Q: What does PET-OMAD-S (machine-learned potential) give for Mg₂Zn₂STe₃ in R3m, #160?
A: The C44 is 13.90 GPa, the Poisson's ratio νH in the Hill approximation is 0.333, the longitudinal wave velocity of the polycrystalline aggregate is 3.846 km s⁻¹, the speed of sound (shear waves, polycrystal) is 1.926 km s⁻¹ and the θD from elastic constants is 211.7 K.

Task: estimate the MACE-MPA-0 (machine-learned potential) result for Sc2TiPd in P4/mmm (on the lattice of Sc2ZrPd).
Answer: C44 34.08 GPa, Poisson's ratio νH in the Hill approximation 0.337, longitudinal wave velocity of the polycrystalline aggregate 4.160 km s⁻¹, speed of sound (shear waves, polycrystal) 2.061 km s⁻¹ and θD from elastic constants 251.2 K

Task: estimate the PET-OMAD-S (machine-learned potential) result for Pt₂ZnSn₄ in R3̄m, #166.
Answer: C44 27.68 GPa, Poisson's ratio νH in the Hill approximation 0.368, longitudinal wave velocity of the polycrystalline aggregate 3.495 km s⁻¹, speed of sound (shear waves, polycrystal) 1.598 km s⁻¹ and θD from elastic constants 193.1 K

Task: estimate the CHGNet 0.3.0 (machine-learned potential) result for CaCoNi₃O₈ in R3̄m, #166.
Answer: C44 4.23 GPa, Poisson's ratio νH in the Hill approximation 0.394, longitudinal wave velocity of the polycrystalline aggregate 4.475 km s⁻¹, speed of sound (shear waves, polycrystal) 1.871 km s⁻¹ and θD from elastic constants 277.7 K

Q: What does MACE-MPA-0 (machine-learned potential) give for UPt₅Al₂ in I4/mmm, #139?
A: The C44 is 44.51 GPa, the Poisson's ratio νH in the Hill approximation is 0.403, the longitudinal wave velocity of the polycrystalline aggregate is 3.894 km s⁻¹, the speed of sound (shear waves, polycrystal) is 1.573 km s⁻¹ and the θD from elastic constants is 209.8 K.

Q: What does MACE-MPA-0 (machine-learned potential) give for Mn4CoNi15 in P4/mmm?
A: The C44 is 127.2 GPa, the Poisson's ratio νH in the Hill approximation is 0.279, the longitudinal wave velocity of the polycrystalline aggregate is 6.227 km s⁻¹, the speed of sound (shear waves, polycrystal) is 3.446 km s⁻¹ and the θD from elastic constants is 508.6 K.

Q: What does PET-OMat-S (machine-learned potential) give for UOS (uranium oxysulphide) in P4/nmm, #129?
A: The C44 is 58.01 GPa, the Poisson's ratio νH in the Hill approximation is 0.282, the longitudinal wave velocity of the polycrystalline aggregate is 4.502 km s⁻¹, the speed of sound (shear waves, polycrystal) is 2.482 km s⁻¹ and the θD from elastic constants is 325.4 K.

Task: estimate the MACE-MPA-0 (machine-learned potential) result for Ti₂Co₄ZnAl in P4/mmm, #123.
Answer: C44 103.7 GPa, Poisson's ratio νH in the Hill approximation 0.317, longitudinal wave velocity of the polycrystalline aggregate 6.247 km s⁻¹, speed of sound (shear waves, polycrystal) 3.234 km s⁻¹ and θD from elastic constants 466.1 K

Q: What does SevenNet-l3i5 (machine-learned potential) give for LiTaO2 in R3m?
A: The C44 is 6.08 GPa and the Poisson's ratio νH in the Hill approximation is 0.394.

Q: What does PET-OMat-S (machine-learned potential) give for Ru₂CoNiAl₄ in P4mm, #99 (at the lattice parameters of Ru₂PtNiAl₄)?
A: The C44 is 91.66 GPa, the Poisson's ratio νH in the Hill approximation is 0.254, the longitudinal wave velocity of the polycrystalline aggregate is 6.117 km s⁻¹, the speed of sound (shear waves, polycrystal) is 3.512 km s⁻¹ and the θD from elastic constants is 488.1 K.

Q: What does MACE-MPA-0 (machine-learned potential) give for Ni₂AuIn₂ in P3m1, #156?
A: The C44 is 37.18 GPa, the Poisson's ratio νH in the Hill approximation is 0.334, the longitudinal wave velocity of the polycrystalline aggregate is 3.845 km s⁻¹, the speed of sound (shear waves, polycrystal) is 1.920 km s⁻¹ and the θD from elastic constants is 247.0 K.

Task: estimate the MACE-MPA-0 (machine-learned potential) result for Ir₂CoAl₄ in P4/mmm, #123 (at the lattice parameters of Cu₂CoAl₄).
Answer: C44 99.52 GPa, Poisson's ratio νH in the Hill approximation 0.327, longitudinal wave velocity of the polycrystalline aggregate 6.122 km s⁻¹, speed of sound (shear waves, polycrystal) 3.105 km s⁻¹ and θD from elastic constants 431.1 K